Calculated properties

Within LAK, BaSc2Te4O12 (P-1, no. 2) (ε_[100] = -3.6%, uniaxial) is found to have a median of the optical transition energies of 7.944 eV, a strain energy of 5.147 meV/atom and a σ (uniaxial, tension positive) of -2.382 GPa. Within r2SCAN+D3(BJ), Xe (Fmmm, no. 69) is found to have a median of the optical transition energies of 10.88 eV and a total energy with respect to the body-centered cubic phase of 14.48 meV/atom. Within TPSS, In3GaAl2As6 (Cm, no. 8) (+2.4% (001) biaxial strain) is found to have a median of the optical transition energies of 3.276 eV, a strain energy of 9.049 meV/atom and an average in-plane stress (tensile positive) of 2.330 GPa. Y5Ga3N8 (C222) (on the lattice of Sc5Ga3N8) was studied in DFT (PBEsol), where its median of the optical transition energies equals 4.981 eV. monoclinic Y2O3 (C2/m, no. 12) (at 5 GPa) was studied in DFT (r2SCAN), where its median of the optical transition energies equals 9.657 eV. HfSe3 (P21/m, no. 11) (-1% (001) biaxial strain) was studied in r2SCAN+D3(BJ), where its median of the optical transition energies equals 4.381 eV, its strain energy equals 2.124 meV/atom and its average in-plane stress (tensile positive) equals -1.437 GPa. AuSbS2 (Pnma, no. 62) (at 3 GPa) was studied in DFT (r2SCAN), where its median of the optical transition energies equals 3.299 eV. Within DFT (PBEsol), BaPbAl4Se4Te4 (C222, no. 21) (same cell size and shape as BaCaAl4Se4Te4) is found to have a median of the optical transition energies of 4.216 eV. Within mBJ, Sn3GeTe4 (P2/c, no. 13) (ε_[001] = +1.5%, uniaxial) is found to have a median of the optical transition energies of 1.668 eV. Within TASK, VCoNiSi3 (R3m, no. 160) (ε_[1-100] = +2.25%, uniaxial) is found to have a median of the optical transition energies of 2.802 eV. SiSe2 (Ibam, no. 72) (at 4 GPa) was studied in LAK, where its median of the optical transition energies equals 6.684 eV. Within DFT (r2SCAN), PbAl2SnO6 (Amm2, no. 38) is found to have a median of the optical transition energies of 7.310 eV.